Ga3In3N4As2 in Cm was studied in PET-OMat-S (machine-learned potential), where its wavenumber of the lowest-lying optical phonon at the Brillouin zone centre (negative if imaginary) equals 55.09 cm-1.

Within PBEsol, Sr2TiSnO6 in I4/m (-0.8% uniaxial strain along [100]) is found to have a wavenumber of the lowest-lying optical phonon at the Brillouin zone centre (negative if imaginary) of -36.10 cm-1.